tetragonal Ba2Nb5O9 (barium niobium oxide) (P4/mmm) was studied in DFT (r2SCAN), where its equilibrium crystal shape (ECS) elongation equals 1, its flatness of the Wulff construction equals 1.19, its area fraction of the dominant facet family in the Wulff shape equals 40 %, its mean surface energy of the equilibrium morphology equals 1.349 J/m^2, its formation energy of a 5-nanometer particle equals -2.665 eV per atom and its Wadell sphericity of the Wulff polyhedron equals 0.88.

orthorhombic HfCrSi (hafnium chromium silicide) (Pnma) was studied in DFT (r2SCAN), where its surface energy γ of the lowest-energy face in its most stable termination equals 2.14 J/m^2 and its work function of the most stable termination of the lowest-energy surface equals 4.71 eV.

triclinic Sr14Nb6O29 (strontium niobium oxide) (P1) was studied in hybrid DFT (HSE06), where its calculated minimum direct band gap equals 5.23 eV, its ρ_calc equals 5.14 g/cm3 and its formation energy with respect to competing phases equals 17 meV atom⁻¹.

SrNdCoO4 (I4mm) was studied in DFT (r2SCAN), where its cell volume per atom equals 12.4 Å^3/atom.

Within DFT (r2SCAN), rhombohedral Mo3Se3Br (R-3) is found to have a cell volume per atom of 22.8 Å^3/atom.

Within optB88-vdW, OsMo7Se16 (Cm) is found to have a cell volume per atom of 21.1 Å^3/atom.

Within DFT (r2SCAN), orthorhombic NbAu intermetallic (Cmme) is found to have an E_f of -0.14 eV per atom.

Within DFT (r2SCAN), the (110) facet of cubic Mg3ZnTe4 (magnesium zinc telluride) (P-43m) (remark: on (110), next to Mg and Te) is found to have a r2SCAN H2(g) dissociative chemisorption barrier of 0.55 eV, a dissociation barrier of adsorbed H2 (r2SCAN) of 0.75 eV, an ETS for H2 dissociation in r2SCAN of 0.55 eV and a r2SCAN dissociative adsorption energy of H2 (adjacent fragments) of 0.55 eV.

Within hybrid DFT (HSE06), monoclinic La2Hf2O7 (lanthanum hafnium oxide) (P21) is found to have a calculated minimum direct band gap of 5.99 eV, a ρ_calc of 7.90 g/cm3 and a formation energy with respect to competing phases of 44 meV atom⁻¹. Measurements on La2Hf2O7 (pyrochlore, Fd-3m) find a density of 7.84 g/cm³.

Within r2SCAN+rVV10, tetragonal HgCd3Se4 (mercury cadmium selenide) (P-4m2) is found to have a cell volume per atom of 28.6 Å^3/atom.

monoclinic Sr3PdGe3 (strontium palladium germanide) (C2/m) was studied in r2SCAN+rVV10, where its E_f equals -0.74 eV per atom.

triclinic BaNa4Ge2Si10B2O30 (P-1) was studied in DFT (r2SCAN), where its ρ_calc equals 3.31 g/cm3, its formation energy with respect to competing phases equals -6 meV atom⁻¹ and its atomisation energy per atom equals 6.01 eV per atom.